Simulation summary

formula, symmetry, functional, remark, magnetic moment per atom [Bohr magnetons per atom]
TiSi2O6, "C2/c, monoclinic", HSE06 hybrid DFT, -, 0.0
Sr2AgZn7, "P-4m2, tetragonal", r2SCAN meta-GGA, -, 0.0
Sc3Ni2Ga9, "Immm, orthorhombic", r²SCAN+rVV10, -, 0.0
Rb4SnO3, "Pbca, orthorhombic", r²SCAN+rVV10, -, 0.0
Cd8Si8Sb15S, "C2, monoclinic", r2SCAN meta-GGA, -, 0.0
Na2Ni2C12O12·2H2O, "P21/c, monoclinic", r2SCAN meta-GGA, the magnetic order is undecided, 0.1
MgHfO3, I4/mcm, HSE06 hybrid DFT, -, 0.0
MnCo3Ge2, "P-3m1, trigonal", r2SCAN meta-GGA, -, 1.0